Calculated properties

Compound  Symmetry  Method  Refractive index at 589 nm including excitonic effects
tetragonal BeMgSe₂  P4̄m2  HSE06+BSE  2.504
orthorhombic ordered Sn₀.₅Si₀.₅O₂  Cmmm  HSE06+BSE  1.931